Calculated properties

| compound | case | theory | remark | increase in s-electron count within the atomic sphere relative to the same atom without the defect |
|---|---|---|---|---|
| amorphous InGaZnO4 of low density (5.24 g/cm³) | In atom (with a share of the trapped electrons; neighbours O at 2.05, 2.16 and 2.30 Å; nearest metal In at 2.76 Å; 2.13 Å from the defect) at an O vacancy (charge 0; the missing O was bonded to 2 In and 2 Zn; nearest metals In at 2.1 Å, In at 2.1 Å, Zn at 2.5 Å, Zn at 2.6 Å and Ga at 3.7 Å) | r2SCAN meta-GGA | a learned potential made the glass; includes a lasting rearrangement of the glass | 0.15 |
| amorphous phase of In-Ga-Zn-O with 1:2:1 cation stoichiometry | Ga atom (with a share of the trapped electrons; neighbours O at 1.89, 1.91 and 1.95 Å; nearest metal In at 2.64 Å; 1.43 Å from the defect) at an O vacancy (charge 0; the missing O was bonded to 1 In and 2 Ga; nearest metals Ga at 1.4 Å, In at 1.7 Å, Ga at 2.9 Å, Zn at 3.3 Å and Ga at 3.4 Å) | r2SCAN meta-GGA | a learned potential made the glass | 0.10 |